Simulation summary

1. initially bare Si(100), with buckled dimers (p(2×2)), then modified (added Br: 3.4 per nm²), recoil ejection of SiBr from the surface, kick along the outward normal to the group SiBr as a whole, which has 3 Si-Si bonds to the surface and whose Si lies 2.08 Å below the highest atom, 1.18 nm² cell at 0 K, one trajectory after a recoil of 17.28 eV: r2SCAN molecular dynamics magnetization integrated over the atomic spheres of the SiBr at 77.08 fs 0.24 Bohr magnetons, magnetization integrated over the atomic spheres of the SiBr at 90.42 fs 0.27 Bohr magnetons, magnetization integrated over the atomic spheres of the SiBr at 103.6 fs 0.29 Bohr magnetons